We ran PBEsol on KCdSb [P4/nmm, tetragonal] (-3% isotropic strain within the (001) plane) and found that its εzz (z normal to the (001) plane) is 2.550 %.
We ran MACE-MPA-0+D3(BJ) (machine-learned potential) on Ba2TiSnO6 [P4/mmm, tetragonal] (-1.5% isotropic strain within the (001) plane) and found that its strain energy Es is 6.213 meV/atom and its average in-plane stress (tensile positive) is -5.088 GPa.